Simulation summary

the reaction CH3CH2I* → C2H5* + I* on Ru(0001) precovered with 11.8 F per nm², 1.02 nm² cell / harmonic transition-state theory on optB88-vdW//rev-vdW-DF2 (remark: the same calculation in rev-vdW-DF2 missed its lab check on clean surfaces' barriers; the barrier may be far too high, as the path may not begin at the reactant's lowest pose; only an estimate, as no saddle converged) / log10 of the forward rate coefficient in s⁻¹ at 200 °C: -8.2 / log10 of the forward rate coefficient in s⁻¹ at 300 °C: -4.5 / log10 of the forward rate coefficient in s⁻¹ at 400 °C: -1.9 / log10(reaction probability per collision from the gas) at 300 °C, site blocking by the layer ignored: -9.1
surface reaction SiH₂SiH₂(a) → 2 SiH₂(a) on Si-terminated Mo₃Si (110) precovered with 5.9 O per square nanometre, lateral cell area: 1.35 nm² / harmonic transition-state theory on rev-vdW-DF2 (remark: this method missed its lab check on clean surfaces' barriers; an adsorbate has partly split; the saddle has no imaginary mode on a rigid slab; the layer rearranges into a higher form than its reference, and a lower one may exist) / log10 of the forward rate coefficient in s⁻¹ at 200 °C: 9.0 / log10 of the forward rate coefficient in s⁻¹ at 300 °C: 9.6 / log10 of the forward rate coefficient in s⁻¹ at 400 °C: 10.1
HCHO* → CH₂* + O* on Ir(111) with 1.9 hfac ligands per nm² preadsorbed, 1.61 nm² cell, hfac: hexafluoroacetylacetonate / harmonic transition-state theory on RPBE//rev-vdW-DF2 / log10 of the forward rate coefficient in s⁻¹ at 200 °C: -1.0 / log10 of the forward rate coefficient in s⁻¹ at 300 °C: 1.5 / log10 of the forward rate coefficient in s⁻¹ at 400 °C: 3.3 / base-10 logarithm of the per-site reverse rate constant in s⁻¹ at 300 °C and unit coverages: 0.2
NHNH* → NHN* + H* on Rh(100) / harmonic transition-state theory on rev-vdW-DF2 (remark: this method missed its lab check on barriers) / log10 of the forward rate coefficient in s⁻¹ at 200 °C: 3.0 / log10 of the forward rate coefficient in s⁻¹ at 300 °C: 4.9 / log10 of the forward rate coefficient in s⁻¹ at 400 °C: 6.2 / base-10 logarithm of the per-site reverse rate constant in s⁻¹ at 300 °C and unit coverages: 4.0 / base-10 logarithm of the reactive sticking coefficient at 300 °C: 0.0
the reaction CH3CHCH* → CH3CCH* + H* on Ni/Si-terminated NiSi(010) (axes b < a < c) / harmonic transition-state theory on r2SCAN+rVV10//rev-vdW-DF2 (remark: the same calculation in rev-vdW-DF2 missed its lab check on barriers) / log10 of the forward rate coefficient in s⁻¹ at 200 °C: 6.6 / log10 of the forward rate coefficient in s⁻¹ at 300 °C: 7.7 / log10 of the forward rate coefficient in s⁻¹ at 400 °C: 8.5 / base-10 logarithm of the per-site reverse rate constant in s⁻¹ at 300 °C and unit coverages: 4.9
the reaction Al(C2H5)(EtCp)* → Al(EtCp)* + C2H5* on Al/Ru-terminated RuAl(110) / harmonic transition-state theory on RPBE//rev-vdW-DF2 (remark: an adsorbate's ring lies on the surface, and has nearly left its metal) / log10 of the forward rate coefficient in s⁻¹ at 200 °C: 3.5 / log10 of the forward rate coefficient in s⁻¹ at 300 °C: 5.0 / log10 of the forward rate coefficient in s⁻¹ at 400 °C: 6.0
reaction Ni(tmeda)Cl2* + H* → Ni(tmeda)Cl* + HCl* on Al/Ni-terminated NiAl(110) precovered with 11.0 H per nm², 1.64 nm² cell, tmeda: tetramethylethylenediamine / harmonic transition-state theory on rev-vdW-DF2 (remark: this method missed its lab check on clean surfaces' barriers; may be too fast, as any rise to the separated fragments isn't counted) / log10 of the forward rate coefficient in s⁻¹ per surface site at 200 °C, for unit coverages of the reactants: 0.3 / log10 of the forward rate coefficient in s⁻¹ per surface site at 300 °C, for unit coverages of the reactants: 2.6 / log10 of the forward rate coefficient in s⁻¹ per surface site at 400 °C, for unit coverages of the reactants: 4.2
bond-breaking step CH₃OH* → CH₃O* + H* on oxygen-precovered molybdenum (110), 10.7 O nm⁻², lateral cell area: 1.12 nm² / harmonic transition-state theory on optB88-vdW//rev-vdW-DF2 (remark: the same calculation in rev-vdW-DF2 missed its lab check on clean surfaces' barriers; the layer has a lower arrangement that the search missed) / log10 of the forward rate coefficient in s⁻¹ at 200 °C: 6.8 / log10 of the forward rate coefficient in s⁻¹ at 300 °C: 7.8 / log10 of the forward rate coefficient in s⁻¹ at 400 °C: 8.5
conversion of the ring species cyclo[CH(SiI₃)CHCHCHCH]* to cyclo[CH(SiI₂)CHCHCHCH]* with release of I* onto Co/Si-terminated CoSi₂(110) / harmonic transition-state theory on optB88-vdW//rev-vdW-DF2 (remark: the same calculation in rev-vdW-DF2 missed its lab check on barriers; DFT didn't follow the whole path) / log10 of the forward rate coefficient in s⁻¹ at 200 °C: 8.2 / log10 of the forward rate coefficient in s⁻¹ at 300 °C: 9.0 / log10 of the forward rate coefficient in s⁻¹ at 400 °C: 9.6 / base-10 logarithm of the per-site reverse rate constant in s⁻¹ at 300 °C and unit coverages: -3.0 / base-10 logarithm of the reactive sticking coefficient at 300 °C: 0.0
the reaction HfH(cyclo[CCHCHCHCH])(NH)* → Hf(cyclo[CCHCHCHCH])(NH)* + H* on Hf/N-terminated HfN(100) / harmonic transition-state theory on r2SCAN+rVV10//rev-vdW-DF2 (remark: the same calculation in rev-vdW-DF2 missed its lab check on barriers) / log10 of the forward rate coefficient in s⁻¹ at 200 °C: 0.9 / log10 of the forward rate coefficient in s⁻¹ at 300 °C: 3.1 / log10 of the forward rate coefficient in s⁻¹ at 400 °C: 4.7 / base-10 logarithm of the per-site reverse rate constant in s⁻¹ at 300 °C and unit coverages: 9.7
the reaction ZrCl4* + AlH2* → AlH2Cl* + ZrCl3* on Al-terminated D023-ZrAl3(110) / harmonic transition-state theory on r2SCAN+rVV10//rev-vdW-DF2 (remark: the same calculation in rev-vdW-DF2 missed its lab check on barriers) / log10 of the forward rate coefficient in s⁻¹ per surface site at 200 °C, for unit coverages of the reactants: 7.3 / log10 of the forward rate coefficient in s⁻¹ per surface site at 300 °C, for unit coverages of the reactants: 8.2 / log10 of the forward rate coefficient in s⁻¹ per surface site at 400 °C, for unit coverages of the reactants: 8.9 / base-10 logarithm of the per-site reverse rate constant in s⁻¹ at 300 °C and unit coverages: 11.0